Simulation summary

crystal	space group	case	theory	remark	result
a-InGaZnO4 (low density, 5.24 g/cc)	-	In atom (bonded to 5 O; 3.26 Å from the defect) at interstitial H (charge -1; as a hydroxyl; nearest metals Ga at 2.5 Å, In at 2.6 Å, In at 2.9 Å, Ga at 2.9 Å and In at 3.0 Å)	LAK on r2SCAN geometries	such values missed their lab check, which had only other elements; a learned potential made the glass; metals trap two of the electrons, and in HSE06 such forms are almost never as stable as charge +1; includes a lasting rearrangement of the glass	C_Q(¹¹⁵In) 140 MHz
surface reaction CH3CC(O)CCHCHC* + O* ⟶ CH2CC(O)CCHCHC* + OH* on the Ir(111) slab	-	-	harmonic transition-state theory on r2SCAN+rVV10//rev-vdW-DF2	the same calculation in rev-vdW-DF2 missed its lab check on barriers	log10 k_fwd (s⁻¹ per site, unit coverages) at 200 °C -0.2; log10 k_fwd (s⁻¹ per site, unit coverages) at 300 °C 2.2; log10 k_fwd (s⁻¹ per site, unit coverages) at 400 °C 3.8; log10 of the reverse rate coefficient in s⁻¹ per surface site at 300 °C, for unit coverages of the reacting species 2.6
Cu	Fm-3m	Na migration by the vacancy mechanism, on Cu's site, paired with a vacancy of Cu	RPBE on r2SCAN geometries	the same calculation in r2SCAN missed its lab check on differences between solutes	diffusion activation energy at the equilibrium vacancy concentration 1.31 eV; diffusion activation energy at constant vacancy concentration 0.35 eV
surface reaction CH3CH2CHC_ads → CH3CHCHC_ads + H_ads on single-crystal Rh(211)	-	-	optB88-vdW//rev-vdW-DF2	the same calculation in rev-vdW-DF2 missed its lab check	activation energy from the adsorbed reactant 0.26 eV
amorphous Si2N2O (1.7 NH2/nm², 3.4 OH/nm², 3.4 NH/nm²)	-	HfCl4 adsorbed, lateral cell area: 1.18 nm²	transition-state theory on HSE06-D3(BJ)//r2SCAN+rVV10	not checked against measurements; includes a surface proton's move; one patch of a glass that a learned potential made; the slab has a lower form	Arrhenius Ea for molecular desorption at 250 °C 1.94 eV; log10[k_des,mol (s⁻¹)] at 150 °C -5.2; log10[k_des,mol (s⁻¹)] at 250 °C -0.8; log10[k_des,mol (s⁻¹)] at 350 °C 2.2; log10[k_des,mol (s⁻¹)] at 450 °C 4.3
aqueous Ge-H bond oxidation with AcOOH as the oxidant in the Ge(SiH3)2F-H cluster used to model SiGe	-	reactants plus 3 explicit H2O, etchant conc. 1 M, multistep oxidative route	ωB97M-V/C-PCM//B3LYP-D4	this method missed its lab check; no saddle was found, so a constrained structure stands in for it	ΔG‡(TS1) vs. separated reactants (Ge–O formation, 25 °C) 36.0 kJ mol⁻¹
bixbyite In2O3	-	La_In defect, indium site of C2 point symmetry, uncharged, [defect] = 1 × 10²⁶ m⁻³	HSE06 (partly with r2SCAN force constants) + T-matrix and Boltzmann transport	the same calculation in r2SCAN missed its lab check	mean phonon scattering rate at 0.5 THz due solely to defect-induced IFC changes 0.017 ns⁻¹; mean phonon scattering rate at 1 THz due solely to defect-induced IFC changes 0.27 ns⁻¹; mean phonon scattering rate at 1.5 THz due solely to defect-induced IFC changes 1.8 ns⁻¹; mean phonon scattering rate at 2 THz due solely to defect-induced IFC changes 11 ns⁻¹; mean phonon scattering rate at 3 THz due solely to defect-induced IFC changes 39 ns⁻¹; mean phonon scattering rate at 4 THz due solely to defect-induced IFC changes 27 ns⁻¹
layer of adsorbed SiCl on Si-terminated hexagonal MoSi2(10-11)	-	simulation cell of 1.07 nm² in the surface plane	optB88-vdW//rev-vdW-DF2	not checked against measurements	average formation energy per adsorbate at a coverage of 8.4 nm⁻², relative to gas-phase SiH4, HCl and H2 -1.21 eV; average formation energy per adsorbate at a coverage of 9.4 nm⁻², relative to gas-phase SiH4, HCl and H2 -1.06 eV; average formation energy per adsorbate at a coverage of 10.3 nm⁻², relative to gas-phase SiH4, HCl and H2 -0.94 eV
amorphous SiO2 film surface with an areal OH density of 4.1/nm²	-	reaction O-H* + Hf(NMe2)4 → O-Hf(NMe2)3* + HNMe2 (Hf(NMe2)4 = tetrakis(dimethylamido)hafnium) at a full inhibitor layer of butylphosphonic acid (bound by BuPO3H2 + OH* → PC4H10O3* + H2O; 3.4 per nm²), 1.45 nm² slab cell, gas phase at 10 Pa	transition-state theory on rev-vdW-DF2//r2SCAN+rVV10	not checked against measurements; from a constrained structure, not a true saddle; one patch of a glass that a learned potential made; the final products' energy is unknown; the slab has a lower form; with estimated vibrations	log10(net TOF / s⁻¹) at 150 °C, without competing reactions -57.1; log10(net TOF / s⁻¹) at 250 °C, without competing reactions -47.3; log10(net TOF / s⁻¹) at 350 °C, without competing reactions -40.5
Mo(110) with adsorbed MoBr4	-	-	optB88-vdW//rev-vdW-DF2	the same calculation in rev-vdW-DF2 missed its lab check on binding energies; some starts fell apart, so it may be short-lived	adsorption Gibbs free energy ΔG_ads(T, p) at T = 200 °C and p = 10 Pa, harmonic approximation -4.79 eV; adsorption Gibbs free energy ΔG_ads(T, p) at T = 300 °C and p = 10 Pa, harmonic approximation -4.50 eV; adsorption Gibbs free energy ΔG_ads(T, p) at T = 400 °C and p = 10 Pa, harmonic approximation -4.22 eV
polar orthorhombic (Pca21) ZrO2	-	on a (001) polar-phase template at 0% epitaxial strain, each phase in its own minimum-energy orientation	HSE06 on r2SCAN+rVV10 geometries	not checked against measurements	shift of the highest occupied level from its position in the polar Pca2_1 film, using anion alignment 0.00 eV; conduction band minimum relative to that of the polar Pca21 film (aligned at the anions) 0.00 eV
an isolated pair of neutral Ir and Pt atoms	-	lowest electronic state found, head-on collision, by centre-of-mass energy	scalar-relativistic ωB97M-V	not checked against measurements; lacks spin-orbit coupling, which matters here	distance of closest approach at 1 eV 1.873 Å; distance of closest approach at 3 eV 1.807 Å; distance of closest approach at 10 eV 1.665 Å; distance of closest approach at 30 eV 1.479 Å; distance of closest approach at 100 eV 1.236 Å; distance of closest approach at 300 eV 1.012 Å
4H-SiC(0001):OH (1 OH per top Si)	-	band of the antisymmetric Si-O stretch of O bonded to two Si (one mode per cell) at the reacting site after the step O-H* + SiMe3(NMe2) → O-SiMe3* + HNMe2, lateral cell size 1.0 nm²	DFT (PBEsol)	not checked against measurements; an idealized termination; the product may have lower forms; rough, from few k-points	in-plane IR intensity per cell (x + y) 9.8 km/mol
Zn(N(CH3)2) adsorbed on W(110)	-	-	rev-vdW-DF2	-	net Bader charge of the adsorbate -0.32 e; change in work function due to adsorption of one adsorbate per 1.14 nm² -0.67 eV; top harmonic vibrational frequency of the adsorbed species 2981 cm-1
amorphous In-Ga-Zn oxide (In:Ga:Zn = 3:1:2)	-	Ga atom (bonded to 4 O; 3.41 Å from the defect) at an O vacancy holding one H (charge +1; as H on metal; the missing O was bonded to 2 In and 1 Ga; nearest metals Ga at 1.8 Å, In at 2.2 Å, In at 2.4 Å, Ga at 3.4 Å and Zn at 3.5 Å)	r2SCAN meta-GGA	such values missed their lab check; a learned potential made the glass	quadrupole interaction constant C_Q of the ⁷¹Ga nucleus -18.1 MHz; η (EFG) 0.40
diamond cubic Si	-	Mo_Si defect, at the chemical-potential limit giving the lowest formation energy, Δμ(Mo) = -1.41 eV, Δμ(Si) = 0 eV (elemental references)	r2SCAN with HSE06 band edges	the defect may not keep this charge in a larger cell; not checked against measurements	formation energy E_f of the defect with charge -2 for a Fermi level at the top of the valence band 6.90 eV
amorphous InGaO_x (In/Ga = 3/1)	-	In atom (neighbours O at 2.02, 2.10, 2.16, 2.21 and 2.28 Å; nearest metal In at 2.97 Å; 4.62 Å from the defect) at an O vacancy (charge +1; the missing O was bonded to 2 In and 1 Ga; nearest metals Ga at 1.8 Å, In at 2.5 Å, In at 2.6 Å, Ga at 2.9 Å and In at 3.6 Å)	LAK on r2SCAN geometries	not checked against measurements; a learned potential made the glass; it may ionize in a larger cell; the isotropic part lacks core polarization; this form is never the stable one in HSE06	Fermi contact term for ¹¹⁵In 69.4 MHz; smallest-magnitude principal value of the ¹¹⁵In hyperfine tensor 67.9 MHz; A_mid(¹¹⁵In) (hyperfine principal value of intermediate magnitude) 68.3 MHz; ¹¹⁵In hyperfine interaction along the principal axis of strongest coupling 71.9 MHz
hydroxylated anatase TiO2(001) at 4.7 terminal OH per 100 Å² after adsorbing 4.7 HCl per 100 Å²	-	lateral cell area of 1.28 nm²	RPBE//r2SCAN+rVV10	-	ΔV_vac relative to the unmodified surface, referenced to the bulk-like potential in the slab interior 0.66 eV
AlN(10-10) + 13.0 F/nm² (adsorbed on the bare surface)	-	reaction HF(g) → F(surface) + 1/2 H2(g), lateral cell area of 0.93 nm²	rev-vdW-DF2//r2SCAN+rVV10	not checked against measurements; a rebuilt layer, which a real surface needn't reach; not fully relaxed	mean energy change of the reaction on going from zero to this coverage -1.16 eV
vacancy-compensated Sr-doped Pca2₁ ZrO2, Sr on 3.12% of cation sites and vacancies on 1.56% of O sites	-	(001)-oriented film, ε = +1% (biaxial), one Zr31SrO63 special quasirandom structure, monodomain, x1 along the long cell axis, x3 along P referenced to fluorite	r2SCAN+rVV10	not checked against measurements	d33,f along the film normal -5.47 pm/V
HfNF* → HfF* + N* on the Hf/N-terminated HfN(100) surface	-	-	harmonic transition-state theory on RPBE//rev-vdW-DF2	the saddle has no imaginary mode on a rigid slab; the program warned about an electronic state	log10 of the forward rate coefficient in s⁻¹ at 200 °C -18.4; log10 of the forward rate coefficient in s⁻¹ at 300 °C -12.8; log10 of the forward rate coefficient in s⁻¹ at 400 °C -8.9
clean β-Si3N4(0001) slab	-	C atom (bonded to H and 2 C, and to Si of the surface; C-C 1.47 to 1.57 Å, C-surface Si 1.95 Å) of intact adsorbed aniline, surface coverage 0.67 nm⁻²	r2SCAN ΔSCF on r2SCAN+rVV10 geometries	its lab check passed, but had no case like this; the surface is metastable, as it has a lower form	C 1s core-electron binding energy (CEBE) from the adsorbate-free substrate's vacuum level on a scale anchored to one measured line 290.30 eV
Al2O3	R-3c, rhombohedral	corundum-type, under pure shear stress along [0-111] on (01-12)	r2SCAN meta-GGA	this method missed its lab check	theoretical strength in shear τth (first local maximum of the Cauchy stress) 31.1 GPa; ratio of ideal shear strength to shear modulus 0.161
monoclinic ZrO2, space group P21/c, with Ga on 12.5% and Nb on 12.5% of cation sites	-	relaxed lattice parameters and positions (zero stress), one Zr24Ga4Nb4O64 SQS, no configurational averaging	DFT (PBEsol)	not checked against measurements	tr(ε∞)/3 5.46
hexagonal Laves phase Os2Sc	-	-	TASK	not checked against measurements	Fermi surface area (both spin channels included) 28.1 Å⁻²; vF (Fermi-surface average) 3.96 ×10⁵ m/s; g(EF), electronic density of states per atom at the Fermi level 0.823 states/(eV atom)
monoclinic HfO2	P21/c	N on O's site, charge 0, spin 1/2, on the O site with 3 Hf at a mean 2.08 Å, about C1 symmetry, nucleus: O with 4 Hf at 2.14 to 2.26 Å, 2.95 Å from the atom with the most spin	r2SCAN on HSE06 geometries	this charge is never the stable one; in a test radical the isotropic part was over 25% off the all-electron value	isotropic ¹⁷O hyperfine constant A_iso -5.98 MHz; anisotropic part b of the ¹⁷O hyperfine interaction (A∥ = a_iso + 2b) -2.87 MHz
C substituting for N in free-standing single-layer h-BN	-	-	rev-vdW-DF2	the conduction band edge is a weakly bound state; such values missed their lab check	donor ionization energy (0/+1) 4.87 eV; (−1/0) charge transition level below the CBM 2.15 eV
Be + Pd system (two neutral atoms in free space)	-	lowest potential curve found, separated-atom asymptote set to zero	scalar-relativistic MP2	not checked against measurements	pair interaction energy at an interatomic distance of 0.4 Å 740.9 eV; pair interaction energy at an interatomic distance of 0.45 Å 533.6 eV; pair interaction energy at an interatomic distance of 0.5 Å 394.4 eV; pair interaction energy at an interatomic distance of 0.6 Å 228.6 eV; pair interaction energy at an interatomic distance of 0.7 Å 137.3 eV; pair interaction energy at an interatomic distance of 0.8 Å 82.55 eV
atomic Re (isolated, charge 0)	-	lowest unrestricted SCF solution found	scalar-relativistic r2SCAN	lacks spin-orbit coupling, which matters here	net number of unpaired spins 5
wurtzite GaN	-	Al_Ga–H_i complex, charge +1, atom: Ga with 4 N at 1.88 to 2.43 Å and 1 H at 1.92 Å, 1.9 Å from the defect	r2SCAN ΔSCF	such values missed their lab check, which had only other elements	EB(Ga 2p) − EB(Ga 2p, perfect crystal) 1.18 eV; Ga 2p BE shift due to initial-state effects, relative to the perfect lattice 1.30 eV; screening contribution to the Ga 2p binding-energy shift with respect to the pristine crystal -0.12 eV
amorphous InZnO_x (In/Zn = 1/2)	-	O atom (neighbours Zn at 1.96 Å (which has 4 O), Zn at 1.99 Å (4 O), In at 2.20 Å (5 O), In at 2.26 Å (6 O)), quenched structure 2, no defects	r2SCAN meta-GGA	not checked against measurements; a learned potential made the glass	initial-state ΔBE(O 1s) vs. the O mean in the defect-free film 0.25 eV
surface reaction HCOOH_ads → CHOH_ads + O_ads on single-crystal Ru(10-11)	-	-	rev-vdW-DF2	not checked against measurements	reaction energy with each species adsorbed separately -0.71 eV